At the PBE0 level, Na2ThF6 (P321) shows a magnetization M of 0.00 μB per atom.
At the HSE06 level, LiI (lithium iodide) (R3̄, #148) shows a magnetization M of 0.00 μB per atom.
According to r2SCAN+rVV10, Ba1 F4 Pd1 (P4₂/mmc, #131) has a magnetization M of 0.00 μB per atom.
At the r2SCAN level, Li5Sr2Ga12 (R-3m) shows a magnetization M of 0.00 μB per atom.